Computed values

Formula & System & Theory & Remark & Result \\
\hline
missing O atom with 2 F atoms added, near the boundary of amorphous HfO$_2$ on amorphous InGaZn$_4$O$_7$ & 1.0 Å into the a-HfO$_2$ from interface 1 & DFT (r2SCAN) & one site in one model; not checked against measurements & binding energy (positive if bound) relative to 2 free F atoms (charge 0 before and after) 11.52 eV \\
an O vacancy with added 2 F near the interface of amorphous HfO2 on amorphous In2O3 & 6.5 Å into the amorphous In2O3 from interface 1 & DFT (r2SCAN) & one site in one model; not checked against measurements & binding energy (positive if bound) relative to 2 free F atoms (charge +1 before and after) 8.79 eV; binding energy (positive if bound) relative to 2 free F atoms (charge 0 before and after) 10.09 eV \\
missing O atom with 2 F atoms added, near the boundary of amorphous Al$_2$O$_3$ on amorphous In$_3$GaZn$_2$O$_8$ & 5.2 Å into the a-Al$_2$O$_3$ from interface 1 & DFT (r2SCAN) & one site in one model; not checked against measurements & binding energy (positive if bound) relative to 2 free F atoms (charge 0 before and after) 12.60 eV \\
missing O atom with 2 F atoms added, near the boundary of amorphous Al$_2$O$_3$ on amorphous InGaZnO$_4$ & 2.0 Å into the a-Al$_2$O$_3$ from interface 1 & DFT (r2SCAN) & one site in one model; not checked against measurements & binding energy (positive if bound) relative to 2 free F atoms (charge 0 before and after) 10.91 eV \\
missing O atom with 2 F atoms added, near the boundary of amorphous SiO$_2$ on amorphous InGaZnO$_4$ & 3.3 Å into the a-InGaZnO$_4$ from interface 1 & hybrid DFT (HSE06) & one site in one model; includes a wider rearrangement of the stack; a lower structure may be missing; not checked against measurements & binding energy (positive if bound) relative to 2 free F atoms (Fermi level at the VBM of amorphous InGaZnO4) 3.20 eV; binding energy (positive if bound) relative to 2 free F atoms (Fermi level at mid-gap of amorphous InGaZnO4) 5.82 eV; binding energy (positive if bound) relative to 2 free F atoms (Fermi level at the CBM of amorphous InGaZnO4) 8.45 eV \\
missing O atom with 2 F atoms added, near the boundary of amorphous HfO$_2$ on amorphous InGaZnO$_4$ & 0.8 Å into the a-InGaZnO$_4$ from interface 1 & hybrid DFT (HSE06) & one site in one model; includes a wider rearrangement of the stack; not checked against measurements & binding energy (positive if bound) relative to 2 free F atoms (charge 0 before and after) 10.04 eV \\
an O vacancy with added 2 F near the interface of amorphous Al2O3 on amorphous InGaZn4O7 & 0.4 Å into the amorphous Al2O3 from interface 2 & hybrid DFT (HSE06) & one site in one model; not checked against measurements & binding energy (positive if bound) relative to 2 free F atoms (charge 0 before and after) 10.46 eV \\
an O vacancy with added 2 F near the interface of SiO2 on the polar faces of GaN & 0.7 Å into the amorphous SiO2 from interface 1, the Ga face, (0001), of GaN against SiO2 & DFT (r2SCAN) & one site in one model; not checked against measurements & binding energy (positive if bound) relative to 2 free F atoms (charge 0 before and after) 11.23 eV; binding energy (positive if bound) relative to 2 free F atoms (Fermi level at the VBM of GaN) 8.88 eV; binding energy (positive if bound) relative to 2 free F atoms (Fermi level at mid-gap of GaN) 11.23 eV; binding energy (positive if bound) relative to 2 free F atoms (Fermi level at the CBM of GaN) 11.23 eV \\
missing O atom with 2 F atoms added, near the boundary of amorphous HfO$_2$ on amorphous InGa$_3$Zn$_2$O$_8$ & 1.0 Å into the a-HfO$_2$ from interface 1 & hybrid DFT (HSE06) & one site in one model; not checked against measurements & binding energy (positive if bound) relative to 2 free F atoms (charge +1 before and after) 9.22 eV; binding energy (positive if bound) relative to 2 free F atoms (charge 0 before and after) 12.90 eV \\
O vacancy with added 2 F near the interface of amorphous HfO2 on monolayer WSe2 & 2.0 Å into the a-HfO$_2$ from interface 1 & r²SCAN+rVV10 & one site in one model; the defect moves or rebonds away from this site; includes a wider rearrangement of the stack; a lower structure may be missing; not checked against measurements & binding energy (positive if bound) relative to 2 free F atoms (Fermi level at the VBM of monolayer WSe2) 10.40 eV; binding energy (positive if bound) relative to 2 free F atoms (Fermi level at mid-gap of monolayer WSe2) 11.81 eV; binding energy (positive if bound) relative to 2 free F atoms (Fermi level at the CBM of monolayer WSe2) 13.22 eV \\